formula & case & theory & remark & ¹¹⁵In quadrupolar coupling constant C_Q [MHz] & asymmetry parameter of the nuclear quadrupole interaction \\
\hline
amorphous InGaZnO$_4$ cooled from the melt at 3 K/ps & In atom (with a share of the trapped electrons; neighbours O at 2.13, 2.23, 2.38 and 2.46 Å; nearest metal Ga at 3.14 Å; 3.99 Å from the defect) at interstitial H (charge -1; as a hydroxyl; nearest metals Zn at 2.4 Å, Ga at 2.5 Å, In at 2.6 Å, In at 2.7 Å and Zn at 3.0 Å) & HSE06 on r²SCAN geometries & such values missed their lab check, which had only other elements; a learned potential made the glass; it may ionize in a larger cell; metals trap two of the electrons, and in HSE06 such forms are almost never as stable as charge +1; includes a lasting rearrangement of the glass & -240 & 0.78 \\